Within r²SCAN, RbK4CuO2Se (space group P4/mmm) (remark: without LO-TO splitting) is found to have a highest Γ-point phonon frequency of 639 cm-1. the hafnium zirconium aluminum nitride HfZr5Al3N3 (space group Cm) was studied in GGA-PBEsol (remark: without LO-TO splitting), where its highest Γ-point phonon frequency equals 543 cm-1. WPt3 (space group Pmmm) was studied in EAM (force field) (remark: without LO-TO splitting), where its highest Γ-point phonon frequency equals 156 cm-1. Within SevenNet-l3i5 (machine-learned potential), InGa2N2As (space group P3m1) (+2.4% biaxial strain in the (10-10) plane) (remark: without LO-TO splitting) is found to have a highest Γ-point phonon frequency of 490 cm-1. La2Ru2GeSi (space group P4mm) was studied in PET-OMAD-S (machine-learned potential) (remark: without LO-TO splitting), where its highest Γ-point phonon frequency equals 337 cm-1. Within HSE, the manganese iron silicide MnFe2Si (space group Fm-3m) ([110]–[001] shear strain: +2.4%) (remark: doubtful: the cells may be in different spin or electronic states, so their differences needn't come from the stated change; without LO-TO splitting) is found to have a highest Γ-point phonon frequency of 318 cm-1. Ni6Ga4AlTl intermetallic (space group I4/mmm) was studied in HSE (remark: without LO-TO splitting), where its highest Γ-point phonon frequency equals 242 cm-1. Within GGA-PBEsol, Sn4Se3Te (space group Pmmm) (remark: without LO-TO splitting) is found to have a highest Γ-point phonon frequency of 132 cm-1. Within PET-MAD-S 1.6 (machine-learned potential), BaZnOTe (space group P3m1) (remark: without LO-TO splitting) is found to have a highest Γ-point phonon frequency of 517 cm-1. chalcopyrite AuInTe2 was studied in r²SCAN (remark: without LO-TO splitting), where its highest Γ-point phonon frequency equals 164 cm-1. Within r²SCAN, the nickel silver antimonide Ni6AgSb (space group P-6m2) (remark: without LO-TO splitting) is found to have a highest Γ-point phonon frequency of 265 cm-1. V3Mo5 intermetallic (space group Im-3m) was studied in PET-OMAD-S (machine-learned potential) (remark: without LO-TO splitting), where its highest Γ-point phonon frequency equals 290 cm-1. In4Al2P3Sb3 (space group P3m1) was studied in GGA-PBEsol (remark: without LO-TO splitting), where its highest Γ-point phonon frequency equals 420 cm-1. Within PET-OMAD-S (machine-learned potential), La2InSi (space group Amm2) (remark: without LO-TO splitting) is found to have a highest Γ-point phonon frequency of 232 cm-1. CrB-type zirconium monosilicide ((010) biaxial strain, ε = +3%) was studied in HISS (remark: without LO-TO splitting), where its highest Γ-point phonon frequency equals 363 cm-1. Within GGA-PBEsol, Pd8Ga intermetallic (space group I4/mmm) (remark: without LO-TO splitting) is found to have a highest Γ-point phonon frequency of 217 cm-1.